Computed values

rVV10 run on monoclinic In8Te3Se4S in No. 6, neutral O interstitial defect (O_i), 32-atom host supercell, chemical potentials taken from the elemental phases finished: defect formation enthalpy ΔHf = -1.79 eV
HSE06 hybrid DFT run on tetragonal Y2Au3Al4Sn in No. 115, neutral Al vacancy defect (VAl) (site 1 of 3), 40-atom host supercell, chemical potentials taken from the elemental phases (remark: doubtful: it includes the strain energy of another functional's geometry) finished: defect formation enthalpy ΔHf = 2.40 eV
DFT (PBEsol) run on tetragonal Au3Ag2 in No. 139, neutral Ag self-interstitial (Ag_i), 25-atom supercell, Ag-rich conditions finished: defect formation enthalpy ΔHf = 4.05 eV
AM05 run on trigonal MgCdSSe in No. 156, neutral Cd vacancy defect (VCd) (site 1 of 3), 48-atom host supercell, chemical potentials taken from the elemental phases (remark: doubtful: it includes the strain energy of another functional's geometry) finished: defect formation enthalpy ΔHf = 3.34 eV
DFT (PBEsol) run on MgAu5Al in P4/mmm, neutral Au-on-Mg antisite, 28-atom cell, from the pure elements (remark: doubtful) finished: defect formation enthalpy ΔHf = 1.76 eV
PET-OMAD-S (machine-learned potential) run on orthorhombic Hf5Ru6Sn in No. 71, neutral Hf vacancy defect (VHf) (site 3 of 3), 24-atom host supercell, chemical potentials taken from the elemental phases finished: defect formation enthalpy ΔHf = 4.52 eV
r²SCAN+rVV10 run on monoclinic Ta3RuSe8 in No. 8, neutral Ta self-interstitial (Ta_i), 24-atom host supercell, chemical potentials taken from the elemental phases finished: defect formation enthalpy ΔHf = 0.18 eV
DFT (PBEsol) run on orthorhombic Pd4Ni2Ge2Si in No. 38, neutral Pd on the Si site (PdSi), 36-atom host supercell, chemical potentials taken from the elemental phases finished: defect formation enthalpy ΔHf = 4.20 eV
rVV10 run on trigonal Ta2Sn3Se10 in No. 164, neutral Li interstitial defect (Li_i), 45-atom host supercell, chemical potentials taken from the elemental phases finished: defect formation enthalpy ΔHf = -1.57 eV
rev-vdW-DF2 run on Cs3K2AuAs2 in R-3m, neutral Au-on-As antisite, 32-atom cell, from the pure elements finished: defect formation enthalpy ΔHf = 1.75 eV
PBEsol+SOC run on trigonal NaBa3Ta2O9 in No. 164, neutral Ba vacancy defect (VBa) (site 1 of 2), 30-atom host supercell, chemical potentials taken from the elemental phases (remark: doubtful: a reported test of magnetic order or of stability may not show what is said of it) finished: defect formation enthalpy ΔHf = 8.27 eV
LAK run on cubic Y4Bi3 in No. 220, neutral Bi on the Y site (BiY), 28-atom supercell, Y-rich conditions (remark: doubtful: it includes the strain energy of another functional's geometry) finished: defect formation enthalpy ΔHf = 3.30 eV
rVV10 run on hexagonal NbMo3S4Se4 in No. 187, neutral Se vacancy defect (VSe) (next to 3 Mo), 36-atom host supercell, chemical potentials taken from the elemental phases finished: defect formation enthalpy ΔHf = 2.73 eV
DFT (PBEsol) run on Th3P4-type Th3Sb4, neutral Sb vacancy defect (VSb), 28-atom supercell, Sb-rich conditions (remark: doubtful) finished: defect formation enthalpy ΔHf = 2.73 eV
r²SCAN+D3(BJ)-ATM run on monoclinic AuBiO2 in No. 12, neutral Bi on the Au site (BiAu) (site 2 of 2), 32-atom host supercell, chemical potentials taken from the elemental phases (remark: doubtful: it includes the strain energy of another functional's geometry) finished: defect formation enthalpy ΔHf = 0.27 eV
SOGGA run on monoclinic Y2GaSnGe in No. 11, neutral Y vacancy defect (VY), 30-atom host supercell, chemical potentials taken from the elemental phases (remark: doubtful: it includes the strain energy of another functional's geometry) finished: defect formation enthalpy ΔHf = 3.95 eV